Compound, System, Method, Remark, Net spin on all the La atoms [electrons], Net spin on all the N atoms [electrons], Net spin on all the O atoms [electrons], Net spin on all the Si atoms [electrons], Net spin on all the Zr atoms [electrons]
zircon-type ZrSiO4, "N–La defect pair (N(O)–La(Zr)), q = +1, S = 1/2, approximately C1 symmetry", HSE06 hybrid DFT, "a lower, rearranged state exists", 0.02, 0.67, 0.30, 0.01, 0.01